DFT results

Tetrakis(dimethylamido)hafnium adsorbed on a full inhibitor layer of butylphosphonic acid (bound by BuPO3H2 + OH* → PC4H10O3* + H2O; 3.4 per nm²), less one molecule per cell, on amorphous SiO2 with 4.1 OH per nm² (1.45 nm² cell) was studied in r2SCAN+rVV10 (remark: not checked against measurements; one patch of a glass that a learned potential made; the slab has a lower form), where its molecular ΔE_ads (negative for binding) equals -1.38 eV.

perovskite BaTiO3 ((001) film at -2% biaxial strain, space group P4mm, pseudocubic axes a ≤ b, single domain at 0 K and fixed strain) was studied in LDA (remark: the same calculation in r2SCAN+rVV10 missed its lab check; the cell is polar, so this may be a frozen ferroelectric's response; r2SCAN+rVV10 missed a lab check of how strain shifts anatase's soft mode), where its field-induced polarization perpendicular to the film at 1 MV/cm, for the softer field polarity equals 2.37 μC/cm² and its stored energy density at an out-of-plane field of 1 MV/cm in the softer direction equals 1.20 J/cm³.

The Co interstitial (Co_i) in diamond cubic Si (total magnetization (μB): 2 for q = +1, 1 for q = 0) was studied in HISS (remark: the spin is unsure; a lower electronic state was found; one charge would lose its carrier to a band; such values missed their lab check), where its vertical optical transition energy for electron ionization at q = 0 equals 0.14 eV and its E_em^vert (h⁺ capture, initial q = 0) equals 1.28 eV.

Within r2SCAN+rVV10, the non-polar Pbcn phase of HfO2 with 3.12% of the cations replaced by In and 3.12% by Nb (0 GPa, Hf30InNbO64 quasirandom supercell, single configuration) is found to have an ECN(O) of 2.9 and a mean interatomic distance from O to its bonded neighbors of 2.078 angstrom.

Within HSE, Zn on Ga's site next to Zn on Ga's site in InGaZnO4 (P2/m) (Ga and Zn ordered in rows, charge -1, spin 1/2, about Cs symmetry) is found to have a total net spin on gallium atoms of 0.00 electrons, a total net spin on indium atoms of 0.00 electrons, a total net spin on oxygen atoms of 0.99 electrons and a total net spin on zinc atoms of 0.01 electrons.

Within LDA on r2SCAN+rVV10 geometries, an unsupported (001) nanosheet comprising 6 cationic layers of orthorhombic Pca21-HfO2 (polar c axis, 1×2 supercell, 1 OH⁻ adsorbed on the positive surface and as many H⁺ on the negative surface per 52 Å² cell) (remark: not checked against measurements; includes the effect of the field from its faces' net charge; rough, as the bare film leaves this phase) is found to have an energy of reaction of the pristine film with H2O, per charge pair formed on its faces (negative if exothermic) of -0.423 eV.

An O atom (neighbours Ga at 2.02 Å (which has 4 O), In at 2.16 Å (5 O), In at 2.22 Å (5 O), In at 2.26 Å (5 O); 2.65 Å from the defect) at an O vacancy (charge +1; the missing O was bonded to 4 In; nearest metals In at 2.2 Å, In at 2.3 Å, In at 2.3 Å, In at 2.4 Å and In at 3.6 Å) in amorphous indium-gallium oxide (3:1 In:Ga) was studied in r²SCAN (remark: a learned potential made the glass; it may ionize in a larger cell; this form is never the stable one in HSE06), where its l = 0 component of the spin population in the atom's PAW augmentation sphere equals 0.007 electrons and its n_p↑ − n_p↓ within the atomic PAW sphere equals 0.033 electrons.

The O atom (of those within 4 Å) whose 1s level changes most at an O vacancy holding one H (charge +1) in amorphous In-Ga-Zn oxide (In:Ga:Zn = 10:1:1) was studied in HSE06 ΔSCF on r2SCAN geometries (remark: not checked against measurements; a learned potential made the glass; without the cell's charged background, about 0.2 eV higher per unit of positive charge), where its O 1s BE shift vs. the defect-free film's O mean (average of 12 sites) equals 0.34 eV, its O 1s core-level shift (CLS) from the mean O 1s BE of the defect-free film, minimum across 12 sites equals -0.20 eV, its O 1s core-level binding energy shift relative to the O average in the defect-free film (maximum over 12 sites) equals 0.89 eV, its site-averaged O 1s CLS in 3-fold indium coordination (3 sites, site BE minus mean O BE in the defect-free film) equals 0.11 eV and its site-averaged O 1s CLS in 4-fold indium coordination (3 sites, site BE minus mean O BE in the defect-free film) equals 0.22 eV.

Within HSE06 on r2SCAN geometries, an O atom (of a hydroxyl; neighbours Ga at 1.94 Å (which has 5 O); H at 0.971 Å; 0.97 Å from the defect) at interstitial H (charge -1; as a hydroxyl; nearest metals Ga at 2.6 Å, Ga at 2.6 Å, Ga at 2.8 Å, Ga at 2.9 Å and Ga at 3.1 Å) in non-crystalline Ga2O3 (remark: such values missed their lab check; a learned potential made the glass; metals trap two of the electrons, and in HSE06 such forms are almost never as stable as charge +1; includes a lasting rearrangement of the glass; the sign means little, as η is near 1) is found to have a ¹⁷O C_Q of -6.52 MHz and a η (EFG) of 0.90.

Within DD-r2SCAN + one-dimensional multiphonon theory with HSE06 coupling, an O interstitial (O_i) in alpha-Al2O3 (R-3c) (total magnetization (μB): 1 for q = -1, 0 for q = -2) (remark: one charge is never the lowest (negative U); other routes probably dominate; depends on where the coupling is taken; such values missed their lab check badly, and real capture can be far faster) is found to have a direct nonradiative multiphonon electron capture cross section at room temperature, initial charge state -1 of 1.4e-24 cm².

Within r²SCAN, the Rh interstitial (Rh_i) in wurtzite GaN (total magnetization (μB): 0 for q = +3, 1 for q = +2) (remark: from an extrapolated curve; such barriers missed their lab check, and real ones can be far lower) is found to have a classical electron trapping barrier from configuration-coordinate potential energy curves, defect charge +3 before capture of 0.60 eV.

Within PBEsol + Boltzmann transport with a constant mean free path, beta-LuAlB4 (r²SCAN meta-GGA geometry, axes labelled b, a, c from longest to shortest) (remark: not checked against measurements) is found to have a transverse ordinary magnetoresistance Δρ/ρ_0 (three-axis mean, B × mean free path = 100 T·nm) of 3.6 %, a transverse ordinary magnetoresistance Δρ/ρ_0 (three-axis mean, B × mean free path = 1000 T·nm) of 62 %, a longitudinal orbital MR (three-axis average, field × mean free path = 100 T nm) of 2.0 % and a longitudinal orbital MR (three-axis average, field × mean free path = 1000 T nm) of 26 %.

Ru(PF3)5(ads) → Ru(PF3)4(ads) + PF3(ads) on Ru(0001) was studied in RPBE//rev-vdW-DF2 (remark: this method puts whole depositions too far uphill), where its reaction energy with each species adsorbed separately equals -1.14 eV.

One HF molecule in low-k organosilicate glass (SiCOH) with a 1:3 CH3:Si ratio (Si30C10O55H30 supercell) (transition state at a single cell's bottleneck: centre to nearest atom of the empty glass 1.83 Å, shortest guest–glass separation F···H 2.10 Å) was studied in r2SCAN+rVV10 (remark: the glass is a bond-switching model; the gas only turns or shifts at the saddle; a lower path may be missing), where its highest harmonic frequency of the guest (host atoms fixed) equals 3980 1/cm, its rigid-host harmonic frequency ω of guest mode 2 (in descending order of frequency) equals 360 1/cm, its 3rd highest harmonic frequency from the guest-only partial Hessian equals 200 1/cm, its rigid-host harmonic frequency ω of guest mode 4 (in descending order of frequency) equals 130 1/cm and its rigid-host harmonic frequency ω of guest mode 5 (in descending order of frequency) equals 70 1/cm.

The H interstitial complexed with the N interstitial (H_i–N_i) in 4H-SiC (P6_3mc) (4H polytype, charge +1, Cs symmetry, local vibrational mode: the highest of 5, mainly a stretch of C-H) was studied in r²SCAN, where its fraction of the mode's kinetic energy localized on the defect's H atom equals 0.93, its fractional contribution to the mode kinetic energy from a C neighbour 1.09 Å away from the H of the defect equals 0.07 and its inclination to the c axis of the motion of the hydrogen atom in the defect equals 42 deg.

an O vacancy in amorphous In-Ga-Zn oxide (In:Ga:Zn = 1:2:1) (171-atom sample no. 3) was studied in DD-PBE0 (remark: a learned potential made the glass; not checked against measurements; the highest saddle's energy is only estimated; corrected for the glass's own relaxation), where its long-range migration enthalpy E_m from the ground-state site, q = +2 equals 1.61 eV.